Simulation summary

A (001) film of CdO (about 7 Å thick, with Mg for the outermost Cd) was studied in GGA-PBEsol, where its electron affinity χ equals 3.5 eV.
Within GGA-PBE, As3 P1 Ta4 (C2, No. 5) (remark: doubtful) is found to have a calculated highest occupied to lowest unoccupied eigenvalue gap of 0.161 eV.
The point defect F_O (6-fold site) in O6 Ru1 Sr2 Ti1 (I4/m, No. 87) (8.33% F doping) was studied in GGA-PBEsol, where its length of lattice vector a equals 5.507 Å, its c lattice constant equals 7.902 Å, its average of the 2 shortest interatomic distances from the doping site equals 2.084 Å and its change in average atomic volume equals 1.151 %.
Within RPBE, the (110) surface plane of L10 NiFe (P4/mmm, No. 123) (d_slab = 8.8 Å) (remark: doubtful: it includes the strain energy of another functional's geometry) is found to have a surface energy of 2.4 J/m2.
The (11-20) surface of MnSb (P63/mmc) (6.0 Å film) was studied in GGA-PBEsol, where its electron work function equals 4.4 eV.
The (100) surface plane of Cu1 Ni2 Sn1 (Ama2, No. 40) (d_slab = 6.5 Å) was studied in GGA-PBE, where its electron work function equals 4.6 eV.
The (010) surface plane of Al1 In2 P1 Sb2 (Imm2, No. 44) (d_slab = 8.8 Å) was studied in GGA-PBEsol, where its nearest-neighbor distance averaged over all atoms equals 2.612 Å, its film thickness measured between the outermost atomic centers equals 7.392 Å and its minimum nearest-neighbour distance equals 2.453 Å.
The (100) surface of Cd2MgSe3 (I-4m2) (8.6 Å film) was studied in HSE06@PBE, where its calculated band-gap energy equals 2.6 eV.
Within GGA-PBEsol, the (0001) surface of WCoAl (P3112) (6.4 Å film) is found to have an electron work function of 4.5 eV.
Within GGA-PBEsol, the point defect Zn_Al in Al1 As1 Ga1 N1 (P3m1, No. 156) (25% Zn doping) is found to have a length of lattice vector a of 3.481 Å, a c lattice constant of 6.091 Å, an average of the 3 shortest interatomic distances from the doping site of 2.185 Å and a change in average atomic volume of -0.411 %.
Within revPBE, the (11-20) surface plane of Al2 N1 P1 (P3m1, No. 156) (d_slab = 7.0 Å) is found to have a calculated band-gap energy of 1.6 eV.
Within GGA-PBE, Ag1 In2 (P-3m1, No. 164) is found to have an enthalpy of formation of 0.0 eV per atom.
Within DFT-LDA, a nanosheet of Bi1 Sb1 Te3 (R3m, No. 160) (number of layers: 1) is found to have an electron affinity χ of 4.5 eV.
Within HSE06@PBE, a sheet of Nb2SeS3Br4 (Cm) (3 layers) is found to have an IP of 5.8 eV.
Within vdW-DF-cx, high quartz (silicon(IV) oxide) is found to have an enthalpy of formation of -2.8 eV per atom. Experimentally, SiO2 (alpha quartz, P3121) has a formation enthalpy of -910.7 kJ/mol (single crystal, 298.15 K).
TiMoN2 (P-3m1) was studied in GGA-PBE, where its density of states within about 0.2 eV of the Fermi energy equals 0.271 states/eV per atom and its average vF equals 3.659 10⁵ m/s.
Mn substituting for Ru (next to 1 Ge, 6 Ru and 6 Si) in Ru4GeSi3 (R3) (6.25% Mn) was studied in r²SCAN (remark: doubtful: the moment doesn't fit the electron count, so bands are partly filled on this k-mesh), where its total magnetic moment per cell equals 3.328 μ_B and its largest local spin magnetic moment μ_spin equals 3.075 μ_B.
The point defect P_C in C1 O1 Ti2 (R-3m, No. 166) (substitution level 1/7) was studied in PET-MAD-S 1.6 (machine-learned potential), where its substitution energy equals 2.2 eV.
P substituting for C in NbMo2CN2 (P3m1) (1 in 4) was studied in r²SCAN, where its substitution energy equals 1.2 eV.
The (100) surface plane of Cd5 Se2 Te3 (I-4m2, No. 119) (d_slab = 9.0 Å) was studied in r2SCAN+D4 (remark: doubtful: it includes the strain energy of another functional's geometry), where its surface energy equals 0.4 J/m2.
Within GGA-PBEsol, P substituting for Si (next to 4 Sn) in Si3GeSn2 (Imm2) (1 in 15) is found to have a substitution energy of 0.0 eV.
Within GGA-PBEsol, Al1 Ga1 Ni4 Re2 (C2/m, No. 12) is found to have a density of states within about 0.4 eV of the Fermi energy of 1.070 states/eV per atom.
The point defect Sn_In (site 2 of 2) in Al1 Ga2 In2 Sb5 (Cm, No. 8) (substitution level 1/6) was studied in GGA-PBE, where its substitution energy equals 0.6 eV.
The point defect Cl_N (next to 3 Mo and 3 Ta) in Mo1 N3 Ta1 W1 (P3m1, No. 156) (substitution level 1/12) was studied in GGA-PBE, where its length of lattice vector a equals 2.937 Å, its c lattice constant equals 8.913 Å, its average of the 6 shortest interatomic distances from the doping site equals 2.442 Å and its change in average atomic volume equals 5.406 %.